crystal	system	theory	remark	result
Ga_Si substitutional defect near the SiO2/GaN interface, polar-face model	interface 2 between GaN (N face, (000-1)) and amorphous SiO2, 5.7 Å into the SiO2, 4 O nearest neighbours	HISS	one site in one model; the same calculation in HSE06 missed its lab check	(0/-1) charge transition level above the VBM of GaN 0.93 eV
Ga-site vacancy close to the Al2O3/GaN(0001) interface	depth 0.8 Å in the GaN, Ga-polar (0001) face against Al2O3, interface 1	TASK	one site in one model; a metastable level in HSE06; the defect moves or rebonds away from this site; includes a wider rearrangement of the stack; a broken-symmetry spin state; the same calculation in HSE06 missed its lab check	(+1/0) charge transition level above the VBM of GaN 1.49 eV
O-vacancy defect near the interface between Al2SiO5 and GaN(0001)	5.0 Å into a-Al2SiO5 from interface 1, Ga-face GaN(0001)/a-Al2SiO5, site bonded to 2 Al and 1 Si	HSE06	one site in one model; not converged with the cell's size; a lower structure may be missing; this method missed its lab check	(+2/0) charge transition level above the VBM of GaN 2.67 eV; CTL (+2/0) depth below the GaN CBM 0.54 eV; E_t − E_v (+2/0), a-Al2SiO5 3.53 eV; trap depth below the conduction band of amorphous Al2SiO5, +2/0 transition 2.19 eV
dangling bond on a Si atom bonded to three N, with Br added, near the interface of Si3N4 on the polar orientations of GaN	1.0 Å into amorphous Si3N4 from interface 2 (N face, (000-1), of GaN)	TASK	one site in one model; one charge is only metastable; the glass itself may hold the carrier; a lower structure may be missing; the passivant doesn't stay bonded at the defect; the defect moves or rebonds away from this site; a nearby site is lower; a lower state of another sort isn't counted; its rebonding leaves an atom further out short of a bond; the same calculation in HSE06 missed its lab check	(+2/+1) charge transition level above the VBM of GaN 0.30 eV